GeO4Te (space group #65) / PBEsol / harmonic mean of the directional hole effective masses: 0.552 m_e / G_H: 76.59 GPa / Hill-averaged Young's modulus: 202.1 GPa
delafossite CuO2Rh / PBEsol (remark: doubtful) / average ε_∞: 12.01 / direction-averaged n(0): 3.465
BeCdSSe (space group #25) / PBEsol / V/N: 20.4 Å^3/atom
HgPbSeTe (space group #156) / PBEsol / E_f: -0.14 eV/atom
Ca4FeO8Ta (space group #65), at the lattice parameters of Sr4FeTaO8 / PBE+U / maximum local spin moment: 4.140 Bohr magnetons
Cl6Re (space group #148) / r²SCAN+rVV10 / V/N: 23.6 Å^3/atom
Se2Ta, nanosheet / WC / work function Φ: 4.86 eV
rock-salt FeO, uniaxially strained by +4.5% along [111] / PBEsol / calculated band gap E_g: 0.00 eV